In₄Sb₃Se in I4̄2m, #121; LDA; E_f -0.1 eV per atom
Pb₂ZnMgAs₄ in I4̄, #82, lattice fixed to that of MgZnSn₂As₄; HISS; theoretical smallest direct gap 0.601 eV
ZrScLa₂P₄ in P2/m, #10; OFR2 (remark: doubtful: it includes the strain energy of another functional's geometry); E_f -1.6 eV per atom
GeSSe in I2₁2₁2₁, #24; GLLB-SC (remark: doubtful); hole effective mass (harmonic mean over directions) 0.639 m0
Al₄InP₅ in I4̄, #82; PET-OMAD-S (machine-learned potential); wavenumber of the lowest-lying optical phonon at the Brillouin zone centre (negative if imaginary) 100.7 cm-1; average κL at 300 K 21.59 W m⁻¹ K⁻¹; lattice thermal conductivity perpendicular to the c axis at 300 K 22.39 W m⁻¹ K⁻¹; c-axis lattice thermal conductivity at 300 K 19.99 W m⁻¹ K⁻¹; Tr(κL)/3 at 300 K with zero isotopic mass variance 21.62 W m⁻¹ K⁻¹
ZrTa₂N₃ in P6₃/mmc, #194; PET-MAD-S 1.6 (machine-learned potential); E_f -1.2 eV per atom
Fe6TlGe in P4/mmm; HISS (remark: doubtful: it relaxed to a cell whose proportions differ from the given one's by over 8%); volume 15 Å³/atom
W₂VN₃ in R32, #155; WC; E_f -0.7 eV per atom
LaCuAlSi2 in I4mm; r²SCAN; density of states N(E) averaged over approximately EF ± 0.2 eV 0.225 states/eV per atom; isotropically averaged Drude plasma energy 5.168 eV; in-plane Drude plasma frequency 5.991 eV; Drude plasma frequency for light polarized along c 2.888 eV; orientationally averaged ρλ figure of merit 18.54 10⁻¹⁶ Ω m²; (ρλ)_ab 14.16 10⁻¹⁶ Ω m²
ZnRuTi₂ in P4/mmm, #123, ε = +2% along [001], all other strain components zero; MS1; density of states N(E) averaged over approximately EF ± 0.2 eV 0.396 states/eV per atom; mean Fermi speed 3.052 10⁵ m/s; E_strain 2.659 meV per atom; axial stress under uniaxial loading (tensile positive) 3.699 GPa
GaYLaGe in Amm2, #38; MACE-MPA-0 (machine-learned potential); wavenumber of the lowest-lying optical phonon at the Brillouin zone centre (negative if imaginary) 80.18 cm-1
Ag₂TeI₄ in I4/m, #87, (100)-plane biaxial strain: +1.6%, cell clamped out of plane; GFN1-xTB (tight binding) (remark: without LO-TO splitting); highest optical phonon frequency at Γ 170 cm-1
Bi₂CaSrF₁₀ in C2, #5; SOGGA (remark: doubtful: the cell and its end members may not have kept one structure); SrBiF₅–CaBiF₅ mixing energy (C2/c endmembers as reference) 2.048 meV per atom
NiAgY in Imma, #74; HSE (remark: doubtful: it relaxed to a cell whose proportions differ from the given one's by over 8%); volume 19 Å³/atom
AlHf₄P in I422, #97; SevenNet-0 (machine-learned potential); B0 128 GPa
Cd₂RuTi₃ in P4/mmm, #123; PET-OMat-S (machine-learned potential); wavenumber of the lowest-lying optical phonon at the Brillouin zone centre (negative if imaginary) 75.80 cm-1